Simulation summary

| crystal | symmetry | system | functional | remark | result |
|---|---|---|---|---|---|
| hafnium mononitride | Fm-3m | carbon interstitial, most stable site, C takes a site of N and pushes that atom out, C next to 6 Hf and 1 N, host N displaced off the lattice sites, C taken from diamond | DFT-r2SCAN | not checked against measurements | solution energy (without zero-point energy) 3.98 eV |
| bare m-WO3(001) surface | - | etch step *OH + *OH → *O + H2O(g) (H2O forming from OH and a neighbouring OH; once the site has reacted with 2 HBr), in-plane supercell area: 1.08 nm2 | r2SCAN+rVV10 | the initial surface may have a lower form | zero-point correction to the activation barrier -0.08 eV; zero-point correction to the reaction energy (to the separated products) -0.08 eV |
| NaCl | Fm-3m | in tension along [110], other stresses relaxed | DFT-r2SCAN | past the first instability in r2SCAN | transverse strain (perpendicular to the load and to [001], at 22.5% tensile strain) -4.2 %; transverse strain (perpendicular to the load and to [001], at 25% tensile strain) -4.2 %; transverse strain (perpendicular to the load and to [001], at 25.6% tensile strain) -4.1 %; transverse strain (perpendicular to the load and to [001], at 26.2% tensile strain) -4.1 %; transverse strain (perpendicular to the load and to [001], at 27.5% tensile strain) -4.0 %; transverse strain (perpendicular to the load and to [001], at 28.1% tensile strain) -3.9 % |
| indium(III) phosphide | F-43m | ordered alloy formed by replacing 1 out of every 8 P atoms with As, cell formula In8P7As, SG F-43m, charge 0, shear plane (111), shear direction [11-2], other σ_ij = 0 | DFT-r2SCAN | - | strain normal to the plane (at 21% shear strain) -0.4 %; strain normal to the plane (at 24.5% shear strain) -0.6 %; strain normal to the plane (at 28% shear strain) -0.9 %; strain normal to the plane (at 31.5% shear strain) -1.2 %; strain normal to the plane (at 35% shear strain) -1.6 %; strain normal to the plane (at 38.5% shear strain) -2.0 % |
| luzonite Ga0.75Al0.25As | P-43m | silicon interstitial, ordered alloy, chemical potentials referenced to the elemental phases | DFT-HSE06 | a lower state may be missing; the guest may have taken a host atom's site; not checked against measurements | formation energy with Fermi level at valence band top (charge +4) 2.12 eV |
| Cu substituting for Ni at the (011) twin boundary in MnP-type NiSi | - | 1.51 solute atoms per nm² | DFT-r2SCAN | not checked against measurements | segregation energy from the same sort of site in bulk NiSi (negative if bound) (most stable site) -0.30 eV |
| amorphous SiO2 with one OH group per six Si atoms (Si36O75H6 model) | - | reaction Si-OH + CH3OH → Si-OCH3 + H2O of one molecule with one Si-OH bond, at a representative 1.61 Å Si–O bond, with the attacked Si coordinated by 4 O, and the leaving O by 1 H and 1 Si at 122° to that bond | r2SCAN+rVV10 | this method missed its lab check on reaction energies; the glass is a bond-switching model | free energy of reaction (each gas at 1 bar, with the by-product removed to the gas, 25 °C) 0.18 eV; free energy of reaction (each gas at 1 bar, with the by-product removed to the gas, 400 °C) 0.29 eV; free energy of reaction (each gas at 1 bar, with the by-product removed to the gas, 900 °C) 0.44 eV |
| 2×1-reconstructed Si(001), otherwise H-terminated | - | reaction Ga(CH3)3(g) → Ga(CH3)2* + CH3* (dissociative adsorption) at neighbouring atoms of two dimers in one row (bare Si and bare Si), 2.36 nm² simulation cell | r2SCAN+rVV10 | - | length of the new Ga-Si bond in the product 2.40 Å; length of the new C-Si bond in the product 1.89 Å |
| monoclinic hafnium dioxide | - | scandium–nitrogen defect pair (Sc_Hf–N_O), charge -1, spin 1/2, on the O site with 4 Hf at a mean 2.20 Å, about C1 symmetry, nucleus: N with 3 Hf at 2.13 to 2.19 Å and 1 Sc at 2.53 Å, part of the defect and with the most spin | PBEsol on HSE06 geometries | this charge is never the stable one | isotropic ¹⁴N hyperfine coupling a 13.4 MHz; axial ¹⁴N hyperfine coupling b (A∥ = a + 2b) 31.2 MHz; quadrupole coupling eQVzz/h of ¹⁴N 5.61 MHz; net spin on the atom (in its Voronoi cell) 0.702 electrons |
| a-InGaZnO (In:Ga:Zn = 1:2:1) | - | O atom (bonded to 1 In, 1 Ga and 1 Zn at 1.85 to 2.11 Å), undefected host, quenched structure no. 6 | HSE06 on r2SCAN geometries | such values missed their lab check; a learned potential made the glass | quadrupole coupling C_Q of ¹⁷O 5.60 MHz |
| product complex (PC) for the ligand exchange TiHF3(g) + AlH3(g) → TiH2F2(g) + AlH2F(g) | - | singlet spin state | ωB97X-D3(BJ) | - | Al-F distance (bond that the reaction forms) 1.82 Å; Al-F Mayer bond order (bond that the reaction forms) 0.58 |
| cyclo[CH(SiI)CHCHCHCH] adsorbate on the Mo/Si-terminated (110) surface of the tetragonal polymorph of MoSi2 | - | - | optB88-vdW//rev-vdW-DF2 | the same calculation in rev-vdW-DF2 missed its lab check; some starts fell apart, so it may be short-lived | formation energy (against HI(g), SiH4(g), CH4(g) and H2(g)) 2.77 eV |
| clean Rh(111) | - | C atom (in C5H7CuO2; bonded to O and 2 C; one of 2 alike) of the adsorbed product of the step Cu(acac)2 → Cu(acac)* + acac*, surface coverage 1.01 nm⁻² | r2SCAN on r2SCAN+rVV10 geometries | the product may have lower forms | Bader charge of C (ground state) 0.87 e; Bader charge of C (with the core hole, counting its charge) -0.31 e; adsorbate's gain of Bader electrons with the core hole (which overstates the charge transfer) 0.91; range of the initial-state C 1s shifts over the like atoms (highest less lowest) 0.09 eV |
| Q³ α-cristobalite SiO2(101) surface (4.9 SiOH nm⁻²) | - | band of the O-H stretch of weakly hydrogen-bonded OH bonded to Si (one mode per cell) at the reacting site after the step O-HfCl3* + glycol → O-HfCl2(OCH2CH2OH)* + HCl (earlier: HfCl4 binds at O-H and loses Cl as HCl), slab model with a cell area of 1.6 nm² | r2SCAN+rVV10 | not checked against measurements; the product may have lower forms | infrared intensity (per cell, field normal to the surface) 11 km/mol |
| amorphous In-Zn-O with In:Zn = 1:1 | - | In atom (bonded to 6 O; 3.82 Å from the defect) at an O vacancy (charge 0; the missing O was bonded to 2 In and 2 Zn; nearest metals Zn at 1.7 Å, In at 1.8 Å, In at 2.1 Å, Zn at 2.3 Å and Zn at 3.0 Å) | DFT-r2SCAN | not checked against measurements; a learned potential made the glass; with the core hole its sign may differ | initial-state In 1s binding-energy shift (relative to its element's mean in the defect-free film) -0.37 eV; initial-state In 1s binding-energy shift (relative to the same atom without the defect) 0.05 eV |
| a-InGaZnO (In:Ga:Zn = 3:2:1) | - | O atom (neighbours Ga at 1.82 Å (which has 5 O), Zn at 1.91 Å (4 O), Zn at 1.93 Å (5 O)), undefected host, quenched structure no. 4 | DFT-r2SCAN | not checked against measurements; a learned potential made the glass | initial-state O 1s binding-energy shift (relative to its element's mean in the defect-free film) -0.23 eV |